α-cristobalite SiO2(101) with 4.9 single silanols per nm², band of the O-H stretch of hydrogen-bonded OH bonded to Si (one mode per cell) at the reacting site before the step O-HfCl3* + HCOOH → O-HfCl2(O2CH)* + HCl (earlier: HfCl4 binds at O-H and loses Cl as HCl), 1.6 nm² cell
functional: DFT (PBEsol)
remark: not checked against measurements; rough, from few k-points
infrared intensity (per cell, summed over both in-plane directions): 790 km/mol

otherwise H-saturated Si(110) surface, band of the rock of GeH3 bonded to Ge (2 modes per cell) at the reacting site after the step GeH4(g) → GeH3* + H* (at two bonded surface atoms (bare Ge and bare Ge)), 1.3 nm² cell
functional: DFT (PBEsol)
remark: not checked against measurements; the product may have lower forms; rough, from few k-points
infrared intensity (per cell, summed over both in-plane directions): 2.2 km/mol